Computed values

| compound | symmetry | system | method | remark | result |
|---|---|---|---|---|---|
| interstitial-site H at the 70° asymmetric boundary joining (10 $\bar{6}$ $\bar{4}$ 1) and (8 $\bar{6}$ $\bar{2}$ $\bar{9}$) grain surfaces in Ru (hcp) | - | site ranked 3 of 112 from the most stable by a learned potential, 0.99 solute atoms per nm² | PBEsol | not checked against measurements | segregation energy vs. lowest-energy bulk site in Ru (E$_{seg}$ < 0: bound) -0.36 eV |
| orthorhombic hafnium oxide (HfO$_{2}$) | Pca2$_{1}$, no. 29 | Bi$_{\mathrm{Hf}}$, with the pure elements as reservoirs | HSE06 | a hybrid suits this metal reservoir poorly; not checked against measurements | defect formation energy at mid-gap 8.13 eV; preferred defect charge q with the electron chemical potential at mid-gap -1 e; formation energy at the VBM for charge state +1 7.08 eV; formation energy at the VBM for charge state -1 11.17 eV |
| non-crystalline In–Ga–Zn oxide with [In]:[Ga]:[Zn] = 1:1:4 | - | Zn atom (with a share of the trapped electrons; neighbours O at 1.99, 1.99 and 2.01 Å; nearest metal Zn at 2.64 Å; 1.71 Å from the defect) at an O vacancy (charge 0; the missing O was bonded to 4 Zn; nearest metals Zn at 1.7 Å, Zn at 1.8 Å, Zn at 2.0 Å, Zn at 2.1 Å and Zn at 2.8 Å) | HSE06 on r2SCAN geometries | such values missed their lab check; a learned potential made the glass | ⁶⁷Zn NQCC (C_Q) -5.3 MHz; quadrupolar asymmetry parameter η$_{Q}$ 0.86 |
| alpha-alumina | - | P$_{\mathrm{Al}}$, charge 0, atom: O with 1 P at 1.73 Å and 3 Al at 1.88 to 2.18 Å, 1.7 Å from the defect | r2SCAN ΔSCF | such values missed their lab check | O 1s BE shift vs. pristine crystal 0.64 eV; O 1s BE shift due to initial-state effects, relative to the perfect lattice 1.21 eV; final-state contribution to the O 1s core-level shift relative to the perfect crystal -0.57 eV |
| reaction Al(CH3CH(CH2)CH3)3(g) + CoCp(CO)2(g) → CoAl(s) + CpH(g) + CH3CH(CH3)CH3(g) + 2 CH3C(CH2)CH3(g) + 2 CO(g) | - | - | ωB97M(2) with measured sublimation enthalpies and rev-vdW-DF2's formation energy of the solid | the same calculation in ωB97M-V missed its lab check | ΔH$_{r}$ at 298 K 2.52 eV |
| non-crystalline In–Ga–Zn oxide with [In]:[Ga]:[Zn] = 4:1:1 | - | H atom (of a hydroxyl; nearest O at 0.977 and 2.25 Å; its O has In at 2.17 Å (which has 5 O), In at 2.24 Å (6 O), In at 2.33 Å (6 O)) at interstitial H (charge +1; as a hydroxyl; nearest metals In at 2.5 Å, In at 2.6 Å, In at 2.8 Å, Ga at 3.1 Å and In at 3.1 Å) | HSE06 on r2SCAN geometries | such values missed their lab check, which had only other elements; a learned potential made the glass | quadrupolar coupling C_Q(²H) 0.266 MHz; quadrupolar asymmetry parameter η$_{Q}$ 0.04 |
| non-crystalline In–Ga–Zn oxide with [In]:[Ga]:[Zn] = 1:4:1 | - | Zn atom (bonded to 4 O; to 5 O without the defect; 2.81 Å from the defect) at interstitial H (charge -1; as H on metal; nearest metals In at 1.9 Å, In at 2.0 Å, Zn at 2.8 Å, In at 2.9 Å and Ga at 3.2 Å) | r2SCAN | such values missed their lab check; a learned potential made the glass; usually not the lowest form at this charge | ⁶⁷Zn NQCC (C_Q) 23.4 MHz; quadrupolar asymmetry parameter η$_{Q}$ 0.55 |
| aqueous conversion of [In(NO3)3(H2O)3] (octahedral, singlet, ligand bound by 3 O) to [In(NO3)3(H2O)4] (capped trigonal prismatic, singlet, ligand bound by 3 O) | - | balanced by liquid water; ligand, in any protonation state: nitrate | LC-ωPBE-D3(BJ)/SMD//B3LYP-D4 with no outer waters | not checked against measurements | standard Gibbs free energy change at 25 °C 29.4 kJ/mol |
| tetragonal (P42/nmc) ZrO$_{2}$ co-doped with Y on 6.25% and Ti on 3.12% of the cation sites, with compensating vacancies on 1.56% of the O sites | - | stress-free, one quasi-random Zr29Y2TiO63 cell | r2SCAN+rVV10 | not checked against measurements | Hill bulk modulus, B$_{H}$ 197 GPa; VRH shear modulus 68 GPa |
| organosilica glass (SiCOH) with Si:CH3 = 3:2 (model composition Si$_{27}$C$_{18}$O$_{45}$H$_{54}$) | - | reaction Si-CH3 + HCl → Si-Cl + CH4 of one molecule with one Si-CH3 bond, at one 1.85 Å bond picked as typical, with the attacked Si bonded to 3 O and 1 C, and the leaving C to 3 H and 1 Si at angles of 108°, 112° and 113° to the bond | PBE0-D3(BJ) on r2SCAN+rVV10 geometries | the same calculation in r2SCAN+rVV10 missed its lab check on reaction energies; the glass is a bond-switching model | reaction energy (relative to the gas-phase molecule and pristine glass, by-product in the gas phase, negative if exothermic) -1.03 eV |
| InGaZnO$_{4}$ in the amorphous phase | - | Zn atom (with a share of the trapped electrons; neighbours O at 2.00, 2.11 and 2.12 Å; nearest metal Zn at 2.53 Å; 1.54 Å from the defect) at an O vacancy holding one H (charge -1; as H on metal; the missing O was bonded to 3 In and 1 Zn; nearest metals Zn at 1.5 Å, Zn at 1.7 Å, Zn at 1.8 Å, Zn at 2.4 Å and Zn at 3.2 Å) | LAK ΔSCF on r2SCAN geometries | not checked against measurements; a learned potential made the glass; metals trap two of the electrons, and in HSE06 such forms are almost never as stable as charge +1; includes a lasting rearrangement of the glass; without the cell's charged background, about 0.2 eV higher per unit of positive charge | Zn 2p core-level binding energy shift relative to the Zn average in the defect-free film 0.27 eV |
| the aqueous oxidation of the Si-Si bond of Si(SiH3)2(OH)-SiH3 (a cluster model of silicon) by HO2⁻ | - | 3 further explicit waters, etchant at 1 mol/L, multistep oxidation | ωB97M-V/C-PCM//B3LYP-D4 | this method missed its lab check | ΔG(separated reactants → reactant complex) at 25 °C -18.8 kJ/mol; Gibbs free energy change at 25 °C from the separated reactants to transition state 1 (Si-O bond-forming step) 11.8 kJ/mol; Gibbs free energy of the intermediate (adduct) relative to the separated reactants at 25 °C -9.8 kJ/mol; ΔG(25 °C) for separated reactants → TS2 (Si–Si and O–O cleavage with Si–O formation and H transfer) 5.0 kJ/mol; free energy of the product complex with respect to the isolated reactants at 25 °C -536.2 kJ/mol |
| vanadium on Mo's site beside a vacancy of S in free-standing monolayer 2H-MoS2 | - | - | dielectric-dependent range-separated hybrid r2SCAN | - | most positive thermodynamically stable charge 1 e; lower end of the range of stable charges -1 e |
| a regular Si-Si bond near the interface of SiO2 on Si(001) under 1.5% biaxial tension | - | 1.6 Å into the Si from interface 1, at a site bonded to 1 O + 3 Si | HSE06 | one site in one model | net spin moment, q = 0 0.00 Bohr magnetons; shortest Si–Si internuclear distance across the vacancy with defect charge q = 0 2.35 Å |
| fluorinated β-Ga$_{2}$O$_{3}$(010) with 11.6×10¹⁴ F/cm² | - | reaction Ga(HCOO)2* + F* + HCOOH(g) → Ga(HCOO)3* + HF(g) at a top Ga atom (originally bonded to 3 F and 2 O), 1.37 nm² cell | rev-vdW-DF2//r2SCAN+rVV10 | not checked against measurements; a state may be metastable; the surface is metastable, as it has a lower form | reaction energy of ligand uptake 0.17 eV |
| bilayer of a-HfO$_{2}$ on top of a-InGaZnO$_{4}$ | - | O atom (bonded to 3 Hf at 2.09 to 2.11 Å; 2.2 Å into the amorphous HfO2 from the interface) in a stack | PBEsol ΔSCF on HSE06 geometries | atoms' shifts narrowly missed their lab check; one small model of the interface; the band offset between the layers probably has the wrong sign | O 1s chemical shift from the average binding energy in the bulk-like region of the amorphous InGaZnO$_{4}$ -0.76 eV; O 1s binding-energy shift in the initial-state approximation, referenced to the mean line inside the amorphous InGaZnO$_{4}$ layer -0.89 eV; final-state contribution to the O 1s core-level shift relative to the mean line inside the amorphous InGaZnO$_{4}$ 0.13 eV |
| asymmetric Σ3 (11 11 $\bar{4}$)//(1 1 16) tilt boundary about [1$\bar{1}$0] in BCC Mo | - | - | RPBE | not checked against measurements | work of separation, W$_{sep}$ 4.54 J/m2 |
| substrate-free Hf$_{0.5}$Zr$_{0.5}$O$_{2}$ film 8 cation layers thick, cut parallel to the (100) plane of the tetragonal P42/nmc crystal | - | indexed on a 3.6 × 3.6 × 5.2 Å cell, Hf and Zr in alternate planes, with 4 H2O taken up on each face per 37 Å² cell | one-shot HSE06 on r2SCAN+rVV10 orbitals and geometries | not checked against measurements | energy above the monoclinic bulk (space group P21/c), with H$_{2}$O referenced to the free molecule at 0 K 14.4 meV per cation; total energy of the corresponding bulk phase relative to the bulk m-phase (P21/c) 125.5 meV per cation |
| gas-phase dissociative electron attachment e⁻ + AsH2(OSiMe3) → AsH(OSiMe3)⁻ + H | - | - | CCSD(T)//ωB97X-D3(BJ) | not checked against measurements | thermochemical onset at 0 K 1.74 eV |
| 4H-SiC (P63mc) with a substitutional Sb concentration of 1.0×10²¹/cm³ (2.08% of C lattice sites) | - | periodic array of neutral dopants, site beside 4 Si (hexagonal), at the undoped r2SCAN lattice, site symmetry 3m, no spin-orbit coupling | HSE06 on r2SCAN geometries | not checked against measurements; another form is close in energy, and other methods may prefer it | doping-induced energy shift of the bottom level of the split CB edge manifold -0.570 eV; spectral weight of the lowest CBM-derived level 21 %; conduction band edge shift ΔE$_{c}$ on doping (second-lowest split level) -0.105 eV; unfolding weight of the second CBM sublevel in order of increasing energy 10 %; energy shift upon doping of the third-lowest level of the split conduction band minimum 0.007 eV; spectral weight of the third-lowest level into which the conduction band edge splits 66 % |
| gaseous PF2Cl | - | name: chlorodifluorophosphine | ωB97M-V//ωB97X-D3(BJ) | - | energy of the relaxed cation relative to the cation at the neutral geometry -0.69 eV |
| cyclo[CH$_{2}$CH$_{2}$CH$_{2}$CH$_{2}$CH$_{2}$]* → cyclo[CH$_{2}$CH$_{2}$CH$_{2}$CH$_{2}$CH]* + H* on Co/Si-terminated CoSi(100) | - | - | harmonic transition-state theory on optB88-vdW//rev-vdW-DF2 | the same calculation in rev-vdW-DF2 missed its lab check on barriers | log10(k$_{f}$/s⁻¹) at 200 °C 4.8; log10(k$_{f}$/s⁻¹) at 300 °C 6.0; log10(k$_{f}$/s⁻¹) at 400 °C 7.0; 300 °C reverse rate constant per site at unit coverages, log10(k/s⁻¹) 8.1; reactive sticking coefficient at 300 °C (log10) -4.0 |
| OH-terminated amorphous SiO$_{2}$ (4.1 OH nm⁻²) | - | reaction O-H* + Mo(NtBu)2(NMe2)2 → O-Mo(NtBu)2(NMe2)* + HNMe2 (Mo(NtBu)2(NMe2)2 = bis(tert-butylimido)bis(dimethylamido)molybdenum) at a full inhibitor layer of (dimethylamino)trimethylsilane (bound by SiMe3(NMe2) + H* → SiC3H9* + C2H7N; 2.8 per nm²), 1.45 nm² cell, gas at 10 Pa | transition-state theory on rev-vdW-DF2//r2SCAN+rVV10 | not checked against measurements; one patch of a glass that a learned potential made; the slab has a lower form; with estimated vibrations | log₁₀ of the net reaction rate per surface site (s⁻¹) at 150 °C, side reactions ignored -29.5; log₁₀ of the net reaction rate per surface site (s⁻¹) at 250 °C, side reactions ignored -25.4; log₁₀ of the net reaction rate per surface site (s⁻¹) at 350 °C, side reactions ignored -22.6 |
| O vacancy near the amorphous Al$_{2}$O$_{3}$/amorphous InGaZnO$_{4}$ interface | - | 5.1 Å into the amorphous Al2O3 from interface 1, total charge 0, reaction: the O vacancy + H2 → 2 H on its cations | r2SCAN | one path at one site in one model; not checked against measurements | FS energy referenced to the separated reactants, neutral site and gas-phase H$_{2}$ -0.13 eV |